Crystal & Symmetry & Method & Result \\
\hline
W2C (ditungsten carbide) & P-31m & r2SCAN meta-GGA & resistivity rise at 300 K 0.38 % per K; resistivity at 77 K 8.0 μΩ cm; resistivity of 8nm wire along best of three axes at 300 K 56 μΩ cm; current weighted mean free path at 300 K 2.4 nm; Drude lifetime at 300 K 4.1 fs; electronic thermal conductivity by Wiedemann Franz at 300 K 16 W/(m K) \\
CsSbS6 & P2_1/c & HSE06 hybrid DFT & electronic permittivity 4.88; refractive index 2.21; birefringence 0.283; reflectance below the gap 0.142; electronic polarisability 30.7 Å³ per formula unit \\